With PET-OMat-S (machine-learned potential), we obtain for Al$_{2}$GaP$_{2}$As(010) surface in Imm2, No. 44 (11.7 Å film) a surface energy of 0.91 J/m2.

Calculations on the (100) surface of orthorhombic MgSiN2 in Pna21 (5.3 Å film) with AM05 (remark: doubtful: it includes the strain energy of another functional's geometry) yield a surface energy of 1.93 J/m2.

With DFT (PBEsol), we obtain for NaZnP(100) surface in P4/nmm, No. 129 (12.0 Å film) a surface energy of 0.59 J/m2.

Calculations on zinc tin nitride(11$\bar{2}$0) surface in R3m, No. 160 (5.1 Å film) with DFT (PBE) yield a surface energy of 1.23 J/m2.

With PET-MAD-S 1.6 (machine-learned potential), we obtain for titanium(III) nitride(001) surface (10.6 Å film) a surface energy of 1.32 J/m2.

Calculations on the (100) surface of TaNbTe8 in P422 (6.5 Å film) with PET-MAD-S 1.6 (machine-learned potential) yield a surface energy of 0.08 J/m2.

Calculations on RhPt(11$\bar{2}$0) surface in R$\bar{3}$m, No. 166 (5.5 Å film) with DFT (PBEsol) yield a surface energy of 2.57 J/m2.

With r²SCAN+D3(BJ)-ATM, we obtain for lithium metaniobate(001) surface in C2/c, No. 15 (14.7 Å film) (remark: doubtful: it includes the strain energy of another functional's geometry) a surface energy of 2.46 J/m2.

Calculations on the (11-20) surface of SrGeTeS6 in P312 (6.3 Å film) with DFT (PBE) (remark: doubtful: the cells may differ in a second way, such as a distortion that only some of them made, so their differences needn't come from the stated change) yield a surface energy of -0.28 J/m2.

Calculations on AgCuI$_{2}$(11$\bar{2}$0) surface in P3m1, No. 156 (10.8 Å film) with MACE-MPA-0 (machine-learned potential) yield a surface energy of 0.02 J/m2.

With DFT (PBE), we obtain for gallium monophosphide(0001) surface in R$\bar{3}$m, No. 166 (19.3 Å film) a surface energy of 1.43 J/m2. Experimentally, GaP (F-43m) has a surface energy of 0.94 J/m² ((110) face, fracture energy, fracture experiments).

With DFT (r2SCAN), we obtain for the (100) surface of TiWO5 in Pmn21 (9.4 Å film) a surface energy of 0.85 J/m2.

With DFT (PBE), we obtain for layered hexagonal aluminium nitride(10$\bar{1}$0) surface (5.7 Å film) a surface energy of 1.81 J/m2.

Calculations on the (100) surface of AgCuAs2S2 in Pmn21 (7.8 Å film) with DFT (PBE) yield a surface energy of 0.32 J/m2.

Calculations on FeCoB(010) surface in Ima2, No. 46 (5.0 Å film) with DFT (PBEsol) yield a surface energy of 3.57 J/m2.

With DFT (r2SCAN), we obtain for the (11-20) surface of 3R-CaSi2 in R-3m (3.8 Å film) a surface energy of 0.98 J/m2.

With DFT (PBEsol), we obtain for YAl$_{2}$N$_{3}$(110) surface in Cmc2$_{1}$, No. 36 (10.0 Å film) a surface energy of 1.75 J/m2.

Calculations on BaFe$_{2}$S$_{3}$(110) surface in Cmcm, No. 63 (20.3 Å film) with DFT (PBE) (remark: doubtful) yield a surface energy of 0.32 J/m2.

With DFT (PBEsol), we obtain for the (001) surface of Ta3Nb2 in C2/m (5.1 Å film) (remark: doubtful: it includes the strain energy of another functional's geometry) a surface energy of 2.87 J/m2.

Calculations on Ni$_{3}$Sn(100) surface in Pmmn, No. 59 (10.5 Å film) with DFT (LDA) (remark: doubtful: it includes the strain energy of another functional's geometry) yield a surface energy of 1.85 J/m2.

Calculations on FeB-type zirconium monosilicide(100) surface (6.9 Å film) with DFT (r2SCAN) (remark: doubtful: it includes the strain energy of another functional's geometry) yield a surface energy of 2.45 J/m2.

Calculations on 211 MAX phase vanadium aluminium carbide(10$\bar{1}$0) surface (5.0 Å film) with DFT (PBEsol) yield a surface energy of 3.14 J/m2.

With DFT (PBEsol), we obtain for the (001) surface of CaBi2 in Cmcm (9.0 Å film) a surface energy of 0.59 J/m2.

Calculations on LiBi$_{2}$(010) surface in Cmcm, No. 63 (7.6 Å film) with MACE-MPA-0 (machine-learned potential) yield a surface energy of 0.39 J/m2.